Task: estimate the DFT-r2SCAN result for a free-standing (0001) slab, 0.8 nm thick, of MoP (P-6m2, no. 187) (5-atomic-layer slab, Mo termination on both surfaces, ordered N overlayer adsorbed on the upper one at a coverage of 5.5 atoms/nm²).
Answer: optimized spacing between layers 1 and 2, counted from the top surface 1.601 angstrom, optimized spacing between layers 2 and 3, counted from the top surface 1.569 angstrom and optimized spacing between layers 3 and 4, counted from the top surface 1.689 angstrom

Q: What does DFT-r2SCAN give for a free-standing (100) slab, 1.02 nm thick, of Al3Sc (Pm-3m, no. 221) (5-layer slab, Al-terminated on both sides)?
A: The optimized spacing between layers 1 and 2, counted from the top surface is 2.062 angstrom, the optimized spacing between layers 2 and 3, counted from the top surface is 2.066 angstrom and the optimized spacing between layers 3 and 4, counted from the top surface is 2.066 angstrom.

Q: What does DFT-r2SCAN give for a free-standing (10-10) slab, 0.7 nm thick, of Ru (P6_3/mmc, no. 194) (6 atomic planes, both surfaces ending in Ru 0.78 Å above the adjacent plane as cut) (remark: magnetic here, unlike the bulk, perhaps spuriously)?
A: The optimized spacing between layers 1 and 2, counted from the top surface is 0.650 angstrom, the optimized spacing between layers 2 and 3, counted from the top surface is 1.592 angstrom and the optimized spacing between layers 3 and 4, counted from the top surface is 0.733 angstrom.

Task: estimate the DFT-r2SCAN result for a free-standing 1.76 nm thick (111) film of Rh (Fm-3m) (8 atomic layers, with 8 F atoms/nm² adsorbed in an ordered layer on the top face).
Answer: optimized spacing between layers 1 and 2, counted from the top surface 2.144 angstrom, optimized spacing between layers 2 and 3, counted from the top surface 2.197 angstrom and optimized spacing between layers 3 and 4, counted from the top surface 2.204 angstrom

Q: What does DFT-r2SCAN give for a free-standing 0.64 nm thick (001) film of TiSi2 (Fddd) (with a the shortest axis and c the longest, 3 atomic layers, with 5.1 N atoms/nm² adsorbed in an ordered layer on the top face)?
A: The optimized spacing between layers 1 and 2, counted from the top surface is 2.199 angstrom and the optimized spacing between layers 2 and 3, counted from the top surface is 2.112 angstrom.

Q: What does DFT-r2SCAN give for a free-standing (100) slab, 4.02 nm thick, of TiN (Fm-3m, no. 225) (number of atomic layers N = 19)?
A: The optimized spacing between layers 1 and 2, counted from the top surface is 2.090 angstrom, the optimized spacing between layers 2 and 3, counted from the top surface is 2.116 angstrom and the optimized spacing between layers 3 and 4, counted from the top surface is 2.125 angstrom.

Task: estimate the DFT-r2SCAN result for a free-standing (100) slab, 0.75 nm thick, of IrAl (Pm-3m, no. 221) (5-layer slab, Al-terminated on both sides) (remark: magnetic here, unlike the bulk, perhaps spuriously).
Answer: optimized spacing between layers 1 and 2, counted from the top surface 1.467 angstrom, optimized spacing between layers 2 and 3, counted from the top surface 1.577 angstrom and optimized spacing between layers 3 and 4, counted from the top surface 1.577 angstrom

Task: estimate the DFT-r2SCAN result for a free-standing (100) slab, 1.75 nm thick, of W (Im-3m, no. 229) (number of atomic layers N = 11).
Answer: optimized spacing between layers 1 and 2, counted from the top surface 1.395 angstrom, optimized spacing between layers 2 and 3, counted from the top surface 1.634 angstrom and optimized spacing between layers 3 and 4, counted from the top surface 1.561 angstrom

Q: What does DFT-PBEsol give for a free-standing (100) slab, 1.84 nm thick, of CoAl (Pm-3m, no. 221) (13-layer slab, Al-terminated on both sides)?
A: The optimized spacing between layers 1 and 2, counted from the top surface is 1.313 angstrom, the optimized spacing between layers 2 and 3, counted from the top surface is 1.482 angstrom and the optimized spacing between layers 3 and 4, counted from the top surface is 1.429 angstrom.

Task: estimate the DFT-r2SCAN result for a free-standing (100) slab, 0.75 nm thick, of RuAl (Pm-3m, no. 221) (5-atomic-layer slab, Al termination on both surfaces, ordered F overlayer adsorbed on the upper one at a coverage of 5.6 atoms/nm²).
Answer: optimized spacing between layers 1 and 2, counted from the top surface 1.355 angstrom, optimized spacing between layers 2 and 3, counted from the top surface 1.519 angstrom and optimized spacing between layers 3 and 4, counted from the top surface 1.577 angstrom

Q: What does DFT-r2SCAN give for a free-standing (110) slab, 1.78 nm thick, of Mo (Im-3m, no. 229) (8 atomic layers thick, top surface covered by an ordered nitrogen overlayer at 7.1 atoms nm⁻²)?
A: The optimized spacing between layers 1 and 2, counted from the top surface is 2.229 angstrom, the optimized spacing between layers 2 and 3, counted from the top surface is 2.236 angstrom and the optimized spacing between layers 3 and 4, counted from the top surface is 2.230 angstrom.

Task: estimate the DFT-r2SCAN result for a free-standing (110) slab, 1.89 nm thick, of RhAl (Pm-3m, no. 221) (number of atomic layers N = 9).
Answer: optimized spacing between layers 1 and 2, counted from the top surface 2.109 angstrom, optimized spacing between layers 2 and 3, counted from the top surface 2.102 angstrom and optimized spacing between layers 3 and 4, counted from the top surface 2.105 angstrom

Task: estimate the DFT-r2SCAN result for a free-standing (110) slab, 5.06 nm thick, of Cu (Fm-3m, no. 225) (number of atomic layers N = 40).
Answer: optimized spacing between layers 1 and 2, counted from the top surface 1.141 angstrom, optimized spacing between layers 2 and 3, counted from the top surface 1.316 angstrom and optimized spacing between layers 3 and 4, counted from the top surface 1.254 angstrom

Task: estimate the DFT-r2SCAN result for a free-standing (111) slab, 1.84 nm thick, of CoSi2 (Fm-3m, no. 225) (18-atomic-layer slab, Si-terminated on both sides, unrelaxed spacing of 0.77 Å to the subsurface Co layer).
Answer: optimized spacing between layers 1 and 2, counted from the top surface 0.657 angstrom, optimized spacing between layers 2 and 3, counted from the top surface 0.774 angstrom and optimized spacing between layers 3 and 4, counted from the top surface 1.515 angstrom